Simulation summary

Formula, Space group, Case, Method, Remark, Result
tribarium silicate, "I4/mcm, tetragonal", "Nb dopant on a Si site, 1 out of 4", r2SCAN+rVV10, -, total spin magnetic moment of the cell 1 Bohr magnetons; largest local magnetic moment (spin contribution) 0.194 Bohr magnetons
Mg3Cd3S2Se4, "Cm, monoclinic", "neutral Mg vacancy (site 2 of 3), 36-atom host supercell", GGA-PBEsol, "doubtful: the moment doesn't fit the electron count, so bands are partly filled on this k-mesh", total spin magnetic moment of the cell 1.307 Bohr magnetons; largest local magnetic moment (spin contribution) 0.212 Bohr magnetons
CsNbP2O8, "C2/m, monoclinic", "Br dopant on an O site (site 3 of 3), 1 out of 24", r²SCAN, -, total spin magnetic moment of the cell 1 Bohr magnetons; largest local magnetic moment (spin contribution) 0.500 Bohr magnetons
Cs3ZnH5, "I4/mcm, tetragonal", "Au dopant on a Zn site, 1 out of 4", BEEF-vdW, -, total spin magnetic moment of the cell 1.001 Bohr magnetons; largest local magnetic moment (spin contribution) 0.284 Bohr magnetons
Li2SnI4, P-1, "Bi substituting for Sn, 1 in 5", r²SCAN, -, total spin magnetic moment of the cell 1 Bohr magnetons; largest local magnetic moment (spin contribution) 0.541 Bohr magnetons
cubic Y2O3, Ia-3, "Ta substituting for Y (site 1 of 2), 1 in 16", r²SCAN, "doubtful: the moment doesn't fit the electron count, so bands are partly filled on this k-mesh", total spin magnetic moment of the cell 1.595 Bohr magnetons; largest local magnetic moment (spin contribution) 0.538 Bohr magnetons
Ta2W2Se7Te, "Pm, monoclinic", "Fe dopant on a Ta site (next to 5 Se and 1 Te), 1 out of 4", HSE06, doubtful, total spin magnetic moment of the cell 1.004 Bohr magnetons
Li2BaSiTe4, "I-42m, tetragonal", "neutral Li-on-Si antisite defect, 32-atom host supercell", r2SCAN+D4, "doubtful: the moment doesn't fit the electron count, so bands are partly filled on this k-mesh", total spin magnetic moment of the cell 2.785 Bohr magnetons; largest local magnetic moment (spin contribution) 0.276 Bohr magnetons
orthorhombic barium silicide, -, "Cl dopant on a Si site (site 1 of 3), dopant: Cl, 6.25%", r²SCAN, -, total spin magnetic moment of the cell 1 Bohr magnetons; largest local magnetic moment (spin contribution) 0.127 Bohr magnetons
CaLa2RuO6, P21/c, "Ag substituting for Ca, 1 in 4", r2SCANh, -, total spin magnetic moment of the cell 9 Bohr magnetons; largest local magnetic moment (spin contribution) 1.568 Bohr magnetons
ilmenite nickel titanium oxide, "R-3, rhombohedral", "Cd dopant on a Ni site, 1 out of 8", r²SCAN, not the ground state, total spin magnetic moment of the cell 14 Bohr magnetons; largest local magnetic moment (spin contribution) 1.664 Bohr magnetons
hexagonal perovskite Ba5Ta4O15, -, "H dopant on an O site (site 3 of 3), 1 out of 15", LDA, doubtful, total spin magnetic moment of the cell 0.001 Bohr magnetons; largest local magnetic moment (spin contribution) 0.000 Bohr magnetons
beta-gallium sesquiselenide, -, "Hg dopant on a Ga site (site 2 of 2), 1 out of 20", OFR2, "doubtful: the moment doesn't fit the electron count, so bands are partly filled on this k-mesh", total spin magnetic moment of the cell 0.773 Bohr magnetons; largest local magnetic moment (spin contribution) 0.200 Bohr magnetons
zinc telluride, "F-43m, cubic", "P dopant on a Zn site, 1 out of 16", LDA, -, total spin magnetic moment of the cell 0.926 Bohr magnetons; largest local magnetic moment (spin contribution) 0.484 Bohr magnetons
Pb2CoTeO6, "C2/m, monoclinic", "Ga dopant on a Co site, 1 out of 4", r2SCAN+rVV10, "doubtful: the moment doesn't fit the electron count, so bands are partly filled on this k-mesh", total spin magnetic moment of the cell 8.8 Bohr magnetons; largest local magnetic moment (spin contribution) 2.596 Bohr magnetons
SrVZnF6, "P312, trigonal", "neutral interstitial vanadium, 27-atom host supercell", BLYP, -, total spin magnetic moment of the cell 12 Bohr magnetons; largest local magnetic moment (spin contribution) 2.769 Bohr magnetons